Simulation summary

Calculations on an O atom (neighbours Ga at 1.87 Å (which has 5 O), Zn at 1.97 Å (3 O), Zn at 2.04 Å (4 O), In at 2.40 Å (6 O); 2.4 Å from the defect) at an O vacancy (charge 0; the missing O was bonded to 1 Ga and 3 Zn; nearest metals Zn at 1.5 Å, Zn at 1.6 Å, Zn at 1.6 Å, Ga at 2.7 Å and In at 3.5 Å) in amorphous multicomponent oxide with In, Ga and Zn cations in a mole ratio of 1:2:1 (broadening of 1 eV, energy axis shifted so the ZnO peak matches experiment) with r2SCAN with a full core hole (remark: such values missed their lab check; a learned potential made the glass) yield an onset of the O K-edge absorption (where the cross-section reaches 0.25 Mb) of 532.36 eV, a centroid of the O K-edge absorption (over 528 to 548 eV) of 538.75 eV, a peak energy of the O K-edge absorption (1st of 3 peaks) of 534.7 eV, a peak energy of the O K-edge absorption (2nd of 3 peaks) of 539.0 eV and a peak energy of the O K-edge absorption (3rd of 3 peaks) of 542.7 eV.

Calculations on an O atom (neighbours Ga at 1.83 Å (which has 4 O), In at 2.05 Å (5 O), In at 2.18 Å (6 O)) in low-density amorphous structure of InGaZnO4 at 5.24 grams per cubic centimetre (defect-free, melt-quenched sample 4, broadened by 1 eV, energy scale aligned to the experimental peak of ZnO) with r2SCAN with half a core hole (remark: such values missed their lab check; a learned potential made the glass) yield an onset of the O K-edge absorption (where the cross-section reaches 0.25 Mb) of 532.01 eV, a centroid of the O K-edge absorption (over 528 to 548 eV) of 538.47 eV, a peak energy of the O K-edge absorption (1st of 3 peaks) of 536.4 eV, a peak energy of the O K-edge absorption (2nd of 3 peaks) of 538.5 eV and a peak energy of the O K-edge absorption (3rd of 3 peaks) of 544.5 eV.

With r2SCAN with half a core hole, we obtain for an O atom (neighbours Zn at 1.96 Å (which has 4 O), Zn at 1.97 Å (4 O), Zn at 2.04 Å (4 O), In at 2.10 Å (6 O)) in amorphous In-Zn oxide (In:Zn = 1:3) (defect-free, quenched sample 3, 1 eV broadening, energy scale calibrated to ZnO's measured peak) (remark: such values missed their lab check; a learned potential made the glass) an onset of the O K-edge absorption (where the cross-section reaches 0.25 Mb) of 531.63 eV, a centroid of the O K-edge absorption (over 528 to 548 eV) of 538.89 eV, a peak energy of the O K-edge absorption (1st of 2 peaks) of 533.9 eV and a peak energy of the O K-edge absorption (2nd of 2 peaks) of 539.0 eV.

With r2SCAN with half a core hole, we obtain for an O atom (neighbours Ga at 1.88 Å (which has 4 O), In at 2.05 Å (5 O), Zn at 2.18 Å (5 O), In at 2.22 Å (6 O)) in amorphous multicomponent oxide with In, Ga and Zn cations in a mole ratio of 10:1:1 (defect-free, melt-quenched sample 4, broadened by 1 eV, energy scale aligned to the experimental peak of ZnO) (remark: such values missed their lab check; a learned potential made the glass) an onset of the O K-edge absorption (where the cross-section reaches 0.25 Mb) of 532.14 eV, a centroid of the O K-edge absorption (over 528 to 548 eV) of 538.96 eV, a peak energy of the O K-edge absorption (1st of 2 peaks) of 535.4 eV and a peak energy of the O K-edge absorption (2nd of 2 peaks) of 537.8 eV.

With LAK with a full core hole on r2SCAN geometries, we obtain for an O atom (neighbours Ga at 1.82 Å (which has 4 O), Zn at 1.94 Å (4 O), In at 2.19 Å (5 O)) in amorphous multicomponent oxide with In, Ga and Zn cations in a mole ratio of 1:1:2 (quenched structure 3 without defects, reorganized into a lower-energy form, spectrum broadened by 1 eV, energy scale aligned using the measured ZnO peak) (remark: such values missed their lab check; a learned potential made the glass) an onset of the O K-edge absorption (where the cross-section reaches 0.25 Mb) of 532.12 eV, a centroid of the O K-edge absorption (over 528 to 548 eV) of 538.16 eV and a peak energy of the O K-edge absorption (the only peak) of 534.3 eV.

Calculations on an O atom (neighbours Ga at 1.83 Å (which has 4 O), Ga at 1.87 Å (4 O), In at 2.30 Å (6 O)) in amorphous multicomponent oxide with In, Ga and Zn cations in a mole ratio of 1:3:2 (defect-free, melt-quenched sample 3, broadened by 1 eV, energy scale aligned to the experimental peak of ZnO) with LAK with a full core hole on r2SCAN geometries (remark: such values missed their lab check; a learned potential made the glass) yield an onset of the O K-edge absorption (where the cross-section reaches 0.25 Mb) of 532.46 eV, a centroid of the O K-edge absorption (over 528 to 548 eV) of 538.51 eV, a peak energy of the O K-edge absorption (1st of 3 peaks) of 534.8 eV, a peak energy of the O K-edge absorption (2nd of 3 peaks) of 537.6 eV and a peak energy of the O K-edge absorption (3rd of 3 peaks) of 540.6 eV.

Calculations on an O atom (of a hydroxyl; neighbours Ga at 1.95 Å (which has 5 O), Ga at 1.96 Å (5 O); H at 0.975 Å; 0.98 Å from the defect) at interstitial H (charge +1; as a hydroxyl; nearest metals Ga at 2.3 Å, Ga at 2.4 Å, Ga at 2.5 Å, Ga at 2.7 Å and Ga at 3.1 Å) in amorphous Ga2O3 (1 eV broadening, energy scale calibrated to ZnO's measured peak) with LAK with a full core hole on r2SCAN geometries (remark: such values missed their lab check; a learned potential made the glass) yield an onset of the O K-edge absorption (where the cross-section reaches 0.25 Mb) of 534.25 eV, a centroid of the O K-edge absorption (over 528 to 548 eV) of 539.77 eV, a peak energy of the O K-edge absorption (1st of 2 peaks) of 536.1 eV and a peak energy of the O K-edge absorption (2nd of 2 peaks) of 539.2 eV.

Calculations on an O atom (neighbours Ga at 1.90 Å (which has 4 O), Zn at 1.99 Å (4 O), Zn at 2.05 Å (5 O), Zn at 2.21 Å (4 O)) in amorphous multicomponent oxide with In, Ga and Zn cations in a mole ratio of 1:3:6 (defect-free, melt-quenched sample 3, broadened by 1 eV, energy scale aligned to the experimental peak of ZnO) with r2SCAN with half a core hole (remark: such values missed their lab check; a learned potential made the glass) yield an onset of the O K-edge absorption (where the cross-section reaches 0.25 Mb) of 532.20 eV, a centroid of the O K-edge absorption (over 528 to 548 eV) of 538.92 eV, a peak energy of the O K-edge absorption (1st of 4 peaks) of 534.8 eV, a peak energy of the O K-edge absorption (2nd of 4 peaks) of 539.0 eV, a peak energy of the O K-edge absorption (3rd of 4 peaks) of 542.2 eV and a peak energy of the O K-edge absorption (4th of 4 peaks) of 544.8 eV.

With r2SCAN with a full core hole, we obtain for an O atom (neighbours Zn at 1.98 Å (which has 4 O), Zn at 2.00 Å (4 O), Zn at 2.06 Å (4 O), In at 2.17 Å (5 O); 2.73 Å from the defect) at an O vacancy (charge 0; the missing O was bonded to 3 In; nearest metals In at 1.8 Å, In at 1.9 Å, In at 2.7 Å, Zn at 3.0 Å and Zn at 3.3 Å) in amorphous In-Zn-O with In:Zn = 1:1 (broadening of 1 eV, energy axis shifted so the ZnO peak matches experiment) (remark: such values missed their lab check; a learned potential made the glass) an onset of the O K-edge absorption (where the cross-section reaches 0.25 Mb) of 531.79 eV, a centroid of the O K-edge absorption (over 528 to 548 eV) of 538.53 eV, a peak energy of the O K-edge absorption (1st of 5 peaks) of 533.6 eV, a peak energy of the O K-edge absorption (2nd of 5 peaks) of 535.1 eV, a peak energy of the O K-edge absorption (3rd of 5 peaks) of 538.7 eV and a peak energy of the O K-edge absorption (4th of 5 peaks) of 543.0 eV.

With r2SCAN with half a core hole, we obtain for an O atom (of a hydroxyl; neighbours Ga at 1.94 Å (which has 5 O), In at 2.18 Å (6 O), In at 2.54 Å (6 O); H at 1.022 Å; 1.02 Å from the defect) at interstitial H (charge +1; as a hydroxyl; nearest metals Ga at 2.4 Å, Ga at 2.5 Å, In at 2.5 Å, In at 2.6 Å and Ga at 3.1 Å) in amorphous In-Ga-O with In:Ga = 1:1 (broadening of 1 eV, energy axis shifted so the ZnO peak matches experiment) (remark: such values missed their lab check; a learned potential made the glass) an onset of the O K-edge absorption (where the cross-section reaches 0.25 Mb) of 533.54 eV, a centroid of the O K-edge absorption (over 528 to 548 eV) of 540.40 eV, a peak energy of the O K-edge absorption (1st of 2 peaks) of 535.5 eV and a peak energy of the O K-edge absorption (2nd of 2 peaks) of 541.1 eV.

Calculations on an O atom (neighbours Ga at 1.86 Å (which has 4 O), Ga at 1.97 Å (5 O), In at 2.11 Å (6 O); 2.4 Å from the defect) at an O vacancy (charge 0; the missing O was bonded to 2 Ga and 1 Zn; nearest metals Zn at 1.5 Å, Ga at 1.6 Å, Ga at 2.3 Å, Ga at 2.5 Å and Ga at 3.4 Å) in amorphous multicomponent oxide with In, Ga and Zn cations in a mole ratio of 2:1:1 (broadening of 1 eV, energy axis shifted so the ZnO peak matches experiment) with r2SCAN with half a core hole (remark: such values missed their lab check; a learned potential made the glass) yield an onset of the O K-edge absorption (where the cross-section reaches 0.25 Mb) of 531.52 eV, a centroid of the O K-edge absorption (over 528 to 548 eV) of 539.17 eV, a peak energy of the O K-edge absorption (1st of 3 peaks) of 534.6 eV, a peak energy of the O K-edge absorption (2nd of 3 peaks) of 541.7 eV and a peak energy of the O K-edge absorption (3rd of 3 peaks) of 545.3 eV.